Relaxed structures from a DFT study of the solute Pb on the (110) surface of Mo (Im-3m); unreconstructed, with the step along [1-11], on the vicinal (5 4 -1) surface with terraces 11.5 Å wide, one Pb per 8.1 Å of step

They can include metastable forms, forms that only their symmetry keeps from distorting, and reference structures, such as a clean host or a free molecule. Many lattices were held, and may come from another functional.

A slab (68 Mo and 1 Pb atoms), relaxed in PBEsol with the first 33 atoms held:
69
Lattice="8.1268 0 0 0 11.7039 0 0 0 24.6" pbc="T T F"
Mo 0.903 7.524 5.491
Mo 3.612 7.524 5.491
Mo 6.321 7.524 5.491
Mo 1.806 10.032 5.973
Mo 4.515 10.032 5.973
Mo 7.224 10.032 5.973
Mo 0 0.836 6.456
Mo 2.709 0.836 6.456
Mo 5.418 0.836 6.456
Mo 0.903 3.344 6.939
Mo 3.612 3.344 6.939
Mo 6.321 3.344 6.939
Mo 1.806 5.852 7.421
Mo 4.515 5.852 7.421
Mo 7.224 5.852 7.421
Mo 0 8.36 7.904
Mo 2.709 8.36 7.904
Mo 5.418 8.36 7.904
Mo 0.903 10.868 8.387
Mo 3.612 10.868 8.387
Mo 6.321 10.868 8.387
Mo 1.806 1.672 8.869
Mo 4.515 1.672 8.869
Mo 7.224 1.672 8.869
Mo 0 4.18 9.352
Mo 2.709 4.18 9.352
Mo 5.418 4.18 9.352
Mo 0.903 6.688 9.835
Mo 3.612 6.688 9.835
Mo 6.321 6.688 9.835
Mo 1.806 9.196 10.317
Mo 4.515 9.196 10.317
Mo 7.224 9.196 10.317
Mo 0.002 0.002 10.792
Mo 2.708 0.009 10.791
Mo 5.416 0.001 10.786
Mo 0.89 2.526 11.258
Mo 3.592 2.52 11.259
Mo 6.31 2.512 11.265
Mo 4.484 5.048 11.783
Mo 7.191 5.043 11.784
Mo 1.773 5.052 11.781
Mo 2.667 7.549 12.278
Mo 5.372 7.541 12.259
Mo 8.082 7.542 12.269
Mo 0.896 10.041 12.73
Mo 3.601 10.04 12.717
Mo 6.327 10.045 12.745
Mo 1.792 0.833 13.214
Mo 4.514 0.839 13.194
Mo 7.222 0.835 13.207
Mo 5.394 3.339 13.68
Mo 2.69 3.372 13.681
Mo 8.109 3.361 13.682
Mo 0.901 5.88 14.211
Mo 3.607 5.892 14.215
Mo 6.324 5.863 14.204
Mo 7.188 8.313 14.547
Mo 1.811 8.399 14.591
Mo 4.503 8.377 14.57
Mo 5.331 10.855 15.039
Mo 2.769 10.951 15.054
Mo 6.356 1.628 15.511
Mo 3.657 1.674 15.521
Mo 1 1.751 15.505
Pb 8.116 10.748 15.829
Mo 1.8 4.141 15.94
Mo 4.536 4.081 15.9
Mo 7.244 4.087 15.907

A slab (68 Mo and 1 Pb atoms), relaxed in PBEsol with the first 33 atoms held:
69
Lattice="8.1268 0 0 0 11.7039 0 0 0 24.6" pbc="T T F"
Mo 0.903 7.524 5.491
Mo 3.612 7.524 5.491
Mo 6.321 7.524 5.491
Mo 1.806 10.032 5.973
Mo 4.515 10.032 5.973
Mo 7.224 10.032 5.973
Mo 0 0.836 6.456
Mo 2.709 0.836 6.456
Mo 5.418 0.836 6.456
Mo 0.903 3.344 6.939
Mo 3.612 3.344 6.939
Mo 6.321 3.344 6.939
Mo 1.806 5.852 7.421
Mo 4.515 5.852 7.421
Mo 7.224 5.852 7.421
Mo 0 8.36 7.904
Mo 2.709 8.36 7.904
Mo 5.418 8.36 7.904
Mo 0.903 10.868 8.387
Mo 3.612 10.868 8.387
Mo 6.321 10.868 8.387
Mo 1.806 1.672 8.869
Mo 4.515 1.672 8.869
Mo 7.224 1.672 8.869
Mo 0 4.18 9.352
Mo 2.709 4.18 9.352
Mo 5.418 4.18 9.352
Mo 0.903 6.688 9.835
Mo 3.612 6.688 9.835
Mo 6.321 6.688 9.835
Mo 1.806 9.196 10.317
Mo 4.515 9.196 10.317
Mo 7.224 9.196 10.317
Mo 0.004 0.013 10.789
Mo 2.71 0.01 10.778
Mo 5.428 0.007 10.786
Mo 0.881 2.54 11.26
Mo 3.594 2.525 11.257
Mo 6.301 2.536 11.258
Mo 4.464 5.048 11.793
Mo 1.762 5.053 11.792
Mo 7.188 5.055 11.803
Mo 2.668 7.529 12.273
Mo 5.382 7.535 12.271
Mo 8.099 7.525 12.293
Mo 3.619 10.044 12.696
Mo 6.313 10.038 12.699
Mo 0.901 10.058 12.714
Mo 1.813 0.844 13.194
Mo 4.52 0.836 13.182
Mo 7.229 0.865 13.202
Mo 2.664 3.362 13.676
Mo 5.376 3.353 13.678
Mo 8.093 3.389 13.704
Mo 3.556 5.876 14.233
Mo 6.231 5.865 14.227
Mo 4.524 8.388 14.582
Mo 7.202 8.407 14.56
Mo 1.905 8.534 14.568
Mo 0.007 10.909 15.029
Mo 5.418 10.879 15.01
Mo 2.711 10.891 15.064
Mo 0.955 1.631 15.529
Mo 3.659 1.627 15.509
Mo 6.344 1.621 15.521
Pb 0.684 6.342 15.688
Mo 4.486 4.025 15.947
Mo 7.155 4.025 15.901
Mo 1.92 3.9 16.002

A slab (68 Mo and 1 Pb atoms), relaxed in PBEsol with the first 33 atoms held:
69
Lattice="8.1268 0 0 0 11.7039 0 0 0 24.6" pbc="T T F"
Mo 0.903 7.524 5.491
Mo 3.612 7.524 5.491
Mo 6.321 7.524 5.491
Mo 1.806 10.032 5.973
Mo 4.515 10.032 5.973
Mo 7.224 10.032 5.973
Mo 0 0.836 6.456
Mo 2.709 0.836 6.456
Mo 5.418 0.836 6.456
Mo 0.903 3.344 6.939
Mo 3.612 3.344 6.939
Mo 6.321 3.344 6.939
Mo 1.806 5.852 7.421
Mo 4.515 5.852 7.421
Mo 7.224 5.852 7.421
Mo 0 8.36 7.904
Mo 2.709 8.36 7.904
Mo 5.418 8.36 7.904
Mo 0.903 10.868 8.387
Mo 3.612 10.868 8.387
Mo 6.321 10.868 8.387
Mo 1.806 1.672 8.869
Mo 4.515 1.672 8.869
Mo 7.224 1.672 8.869
Mo 0 4.18 9.352
Mo 2.709 4.18 9.352
Mo 5.418 4.18 9.352
Mo 0.903 6.688 9.835
Mo 3.612 6.688 9.835
Mo 6.321 6.688 9.835
Mo 1.806 9.196 10.317
Mo 4.515 9.196 10.317
Mo 7.224 9.196 10.317
Mo 2.705 0.008 10.799
Mo 5.407 0.009 10.792
Mo 8.124 0.003 10.791
Mo 0.881 2.524 11.265
Mo 3.582 2.531 11.277
Mo 6.296 2.528 11.269
Mo 1.768 5.047 11.788
Mo 4.475 5.05 11.79
Mo 7.187 5.047 11.775
Mo 2.674 7.537 12.271
Mo 5.372 7.538 12.271
Mo 8.094 7.545 12.262
Mo 0.889 10.033 12.728
Mo 3.6 10.038 12.731
Mo 6.309 10.036 12.735
Mo 1.792 0.835 13.214
Mo 4.5 0.844 13.215
Mo 7.212 0.829 13.202
Mo 2.694 3.349 13.686
Mo 5.4 3.352 13.67
Mo 8.124 3.361 13.698
Mo 3.592 5.847 14.238
Mo 0.865 5.896 14.183
Mo 6.314 5.883 14.195
Mo 1.81 8.375 14.575
Mo 4.53 8.379 14.568
Mo 7.232 8.375 14.581
Mo 2.706 10.888 15.029
Mo 5.405 10.896 15.059
Mo 8.12 10.879 15.061
Mo 0.871 1.606 15.486
Mo 3.608 1.707 15.525
Mo 6.326 1.657 15.491
Mo 4.644 4.11 15.899
Mo 7.234 4.078 15.88
Pb 1.904 4.305 16.538

A slab (69 Mo and 1 Pb atoms), relaxed in PBEsol with the first 33 atoms held:
70
Lattice="8.1268 0 0 0 11.7039 0 0 0 24.6" pbc="T T F"
Mo 0.903 7.524 5.491
Mo 3.612 7.524 5.491
Mo 6.321 7.524 5.491
Mo 1.806 10.032 5.973
Mo 4.515 10.032 5.973
Mo 7.224 10.032 5.973
Mo 0 0.836 6.456
Mo 2.709 0.836 6.456
Mo 5.418 0.836 6.456
Mo 0.903 3.344 6.939
Mo 3.612 3.344 6.939
Mo 6.321 3.344 6.939
Mo 1.806 5.852 7.421
Mo 4.515 5.852 7.421
Mo 7.224 5.852 7.421
Mo 0 8.36 7.904
Mo 2.709 8.36 7.904
Mo 5.418 8.36 7.904
Mo 0.903 10.868 8.387
Mo 3.612 10.868 8.387
Mo 6.321 10.868 8.387
Mo 1.806 1.672 8.869
Mo 4.515 1.672 8.869
Mo 7.224 1.672 8.869
Mo 0 4.18 9.352
Mo 2.709 4.18 9.352
Mo 5.418 4.18 9.352
Mo 0.903 6.688 9.835
Mo 3.612 6.688 9.835
Mo 6.321 6.688 9.835
Mo 1.806 9.196 10.317
Mo 4.515 9.196 10.317
Mo 7.224 9.196 10.317
Mo 2.707 0.005 10.796
Mo 5.414 0.005 10.797
Mo 8.123 0.004 10.798
Mo 0.884 2.528 11.264
Mo 3.589 2.527 11.267
Mo 6.3 2.526 11.267
Mo 1.769 5.048 11.789
Mo 4.484 5.043 11.772
Mo 7.194 5.053 11.795
Mo 5.383 7.548 12.27
Mo 2.672 7.55 12.265
Mo 8.096 7.554 12.274
Mo 3.599 10.037 12.736
Mo 6.301 10.03 12.739
Mo 0.883 10.052 12.719
Mo 1.803 0.835 13.215
Mo 4.512 0.842 13.213
Mo 7.217 0.841 13.211
Mo 2.676 3.347 13.69
Mo 8.096 3.349 13.694
Mo 5.392 3.359 13.688
Mo 3.646 5.855 14.149
Mo 6.343 5.881 14.212
Mo 0.905 5.891 14.257
Mo 1.811 8.409 14.602
Mo 4.522 8.362 14.626
Mo 7.223 8.371 14.583
Mo 5.399 10.895 15.048
Mo 8.12 10.9 15.044
Mo 2.712 10.891 15.061
Mo 0.904 1.644 15.525
Mo 3.63 1.697 15.512
Mo 6.326 1.689 15.523
Mo 1.783 4.082 15.93
Mo 7.211 4.109 15.934
Mo 4.525 4.168 15.941
Pb 2.722 6.727 16.782

A slab (69 Mo and 1 Pb atoms), relaxed in PBEsol with the first 33 atoms held:
70
Lattice="8.1268 0 0 0 11.7039 0 0 0 24.6" pbc="T T F"
Mo 0.903 7.524 5.491
Mo 3.612 7.524 5.491
Mo 6.321 7.524 5.491
Mo 1.806 10.032 5.973
Mo 4.515 10.032 5.973
Mo 7.224 10.032 5.973
Mo 0 0.836 6.456
Mo 2.709 0.836 6.456
Mo 5.418 0.836 6.456
Mo 0.903 3.344 6.939
Mo 3.612 3.344 6.939
Mo 6.321 3.344 6.939
Mo 1.806 5.852 7.421
Mo 4.515 5.852 7.421
Mo 7.224 5.852 7.421
Mo 0 8.36 7.904
Mo 2.709 8.36 7.904
Mo 5.418 8.36 7.904
Mo 0.903 10.868 8.387
Mo 3.612 10.868 8.387
Mo 6.321 10.868 8.387
Mo 1.806 1.672 8.869
Mo 4.515 1.672 8.869
Mo 7.224 1.672 8.869
Mo 0 4.18 9.352
Mo 2.709 4.18 9.352
Mo 5.418 4.18 9.352
Mo 0.903 6.688 9.835
Mo 3.612 6.688 9.835
Mo 6.321 6.688 9.835
Mo 1.806 9.196 10.317
Mo 4.515 9.196 10.317
Mo 7.224 9.196 10.317
Mo 0.001 0.002 10.797
Mo 2.71 0.005 10.798
Mo 5.415 0.002 10.794
Mo 0.885 2.527 11.261
Mo 3.591 2.528 11.261
Mo 6.301 2.524 11.262
Mo 1.77 5.05 11.788
Mo 4.481 5.048 11.789
Mo 7.186 5.051 11.787
Mo 2.679 7.542 12.26
Mo 5.389 7.549 12.275
Mo 8.091 7.544 12.27
Mo 0.895 10.038 12.727
Mo 3.603 10.038 12.733
Mo 6.306 10.042 12.731
Mo 1.801 0.85 13.213
Mo 4.507 0.835 13.216
Mo 7.215 0.845 13.202
Mo 2.675 3.359 13.692
Mo 5.382 3.359 13.69
Mo 8.091 3.358 13.695
Mo 0.903 5.877 14.216
Mo 3.615 5.883 14.214
Mo 6.328 5.882 14.225
Mo 1.851 8.339 14.57
Mo 4.537 8.387 14.583
Mo 7.251 8.381 14.615
Mo 2.689 10.892 15.099
Mo 5.395 10.887 15.067
Mo 8.079 10.935 15.061
Mo 0.937 1.672 15.529
Mo 3.627 1.671 15.519
Mo 6.346 1.666 15.508
Mo 1.801 4.115 15.913
Mo 4.529 4.112 15.912
Mo 7.222 4.105 15.926
Pb 0.931 9.243 17.108
